- BaAc3 (space group Pm-3m): DFT-PBE density 7.12 g/cm³, energy above competing phases 74 meV/atom, cohesive energy 3.16 eV/atom, states at Fermi level 2.08 per eV per atom